Calculated properties

crystal  symmetry  system  method  remark  A$_{dip}$(⁴⁷Ti) (A∥ = A$_{iso}$ + 2A_dip) [MHz]
wurtzite AlN  P6$_3$mc  defect pair of a H interstitial defect and Ti at the Al position, charge -2, spin 1, about Cs symmetry, nucleus: Ti with 1 H at 1.76 Å and 4 N at 2.11 to 2.19 Å, part of the defect and with the most spin  r2SCAN on HSE06 geometries  transition-metal guests' couplings missed their lab check; the orbital term is left out, and may be large; in a test radical the isotropic part was over 25% off the all-electron value  -1.39
monoclinic HfO$_2$  -  defect pair of Ti at the Hf position and Lu at the Hf position, charge 0, spin 1/2, about C1 symmetry, nucleus: Ti with 7 O at 1.82 to 2.24 Å, part of the defect, 2.08 Å from the atom with the most spin  HSE06 hybrid DFT  transition-metal guests' couplings missed their lab check; the orbital term is left out, and may be large  -0.26